{"compound": "Pd4PbSb2As", "space_group": "Imm2", "method": "r2SCAN+rVV10", "electric field gradient V_zz at the As site [10²¹ V/m²]": -3.80, "EFG asymmetry parameter η at As": 0.86, "⁷⁵As NQR frequency [MHz]": 16.0, "arsenic-75 nuclear quadrupole coupling [MHz]": 28.6}